DFT results

Be3Te2Br2 in I-42d
functional: r2SCAN+rVV10
atomic volume: 23.6 Å^3/atom

Ba2Pb2Ti3O10 in C2
functional: r2SCAN+rVV10
atomic volume: 13.4 Å^3/atom

KRh2As2 in I4/mmm
functional: GGA-PBE
atomic volume: 22.0 Å^3/atom

double perovskite Sr2ScTaO6 in P2_1/c
functional: r²SCAN
atomic volume: 13.1 Å^3/atom

Ce4B3C4 in P2/m
functional: r2SCAN+rVV10
atomic volume: 14.3 Å^3/atom

LaYAl2O6 in Pmn21
functional: r²SCAN
atomic volume: 10.6 Å^3/atom

Li3IrF6 in R3
functional: r²SCAN
atomic volume: 10.1 Å^3/atom

Sr3GaAlAs4 in C2
functional: r2SCAN+rVV10
atomic volume: 26.7 Å^3/atom

SiSeS in I2_12_12_1
functional: r2SCAN+rVV10
atomic volume: 23.7 Å^3/atom

PbCdSnF6 in Cmcm
functional: r2SCAN+rVV10
atomic volume: 16.1 Å^3/atom

Li2BaSiTe4 in I-42m
functional: r²SCAN
atomic volume: 31.9 Å^3/atom

Li2PdCl6 in Pnnm
functional: HSE06+D3
atomic volume: 19.9 Å^3/atom

Hf8Cu16Si16H in Pmm2, spin polarization neglected
functional: r²SCAN
atomic volume: 13.8 Å^3/atom

YNbN2 in P63/mmc
functional: GGA-PBE
atomic volume: 12.2 Å^3/atom

TlTaF6 in R-3
functional: r²SCAN
atomic volume: 16.3 Å^3/atom

CeNbSi in P4/nmm
functional: r²SCAN
atomic volume: 22.4 Å^3/atom

NiRuAl2 in Fm-3m
functional: r²SCAN
atomic volume: 12.5 Å^3/atom

Cu2ZrSi in Fm-3m
functional: GGA-PBE
atomic volume: 14.7 Å^3/atom

BaSnOI2 in C2/m
functional: r2SCAN+rVV10
atomic volume: 32.7 Å^3/atom

CaPb2F6 in P-3
functional: r2SCAN+rVV10
atomic volume: 14.7 Å^3/atom

Rb2Cu9S6 in C2
functional: r²SCAN
atomic volume: 17.5 Å^3/atom

ReRh6Ir4 in C2/m
functional: r²SCAN
atomic volume: 14.0 Å^3/atom

Ca2MgNi2 in R-3
functional: GGA-PBE
atomic volume: 21.9 Å^3/atom

Nb2Al2Si2H in P1
functional: r²SCAN
atomic volume: 13.6 Å^3/atom